{"compound": "*CH3CH2CH2CH3 → *CH3CH2CH2CH2 + *H over Ru(10-11)", "method": "harmonic transition-state theory on RPBE//rev-vdW-DF2", "lg(k_rev/s⁻¹) at 300 °C, site-normalised, unit coverages": 5.8, "log10 of the reactive sticking probability at 300 °C": -11.7}
{"compound": "OH-terminated α-cristobalite SiO2(101), 4.9 single SiOH/nm²", "system": "reaction O-SiMe2(NMe2)* + H2O + H2O → O-SiMe2(OH)* + HNMe2 + H2O (co-reactant's ligand exchange; following O-H* + SiMe2(NMe2)2 → O-SiMe2(NMe2)* + HNMe2; the grafted Si is bonded to one O of the surface), surface cell area 1.63 nm²", "method": "RPBE//r2SCAN+rVV10", "remark": "not checked against measurements", "adsorption energy of both molecules together, before reaction, negative if bound [eV]": -0.24, "net reaction energy including product desorption, from separated reactants to separated products [eV]": -0.65, "reaction energy from separated reactants to separated products, best site found [eV]": -0.76, "ΔE_rxn from the separated reactants to the adsorbed products, prior to desorption [eV]": -0.92, "E(both gaseous products desorbed) − E(both adsorbed) [eV]": 0.27}
{"compound": "gaseous C2H5Cl⁺", "system": "doublet, cation of: chloroethane", "method": "ωB97X-D3(BJ)", "zero-point energy EZP [eV]": 1.754, "lowest harmonic frequency [cm⁻¹]": 206, "highest vibrational frequency in the harmonic approximation [cm⁻¹]": 3232}
{"compound": "amorphous InGaZnO4", "system": "Ga atom (neighbours O at 1.85, 1.85 and 1.86 Å; H at 1.61 Å; nearest metal Zn at 2.81 Å; 1.61 Å from the defect) at an O vacancy holding one H (charge +1; as H on metal; the missing O was bonded to 2 Ga and 2 Zn; nearest metals Zn at 1.7 Å, Ga at 1.7 Å, Ga at 2.3 Å, Zn at 2.6 Å and Zn at 3.6 Å)", "method": "r2SCAN", "remark": "such values missed their lab check; a learned potential made the glass", "⁷¹Ga quadrupole coupling constant (C_Q) [MHz]": -11.0, "electric-field-gradient (EFG) asymmetry η": 0.85}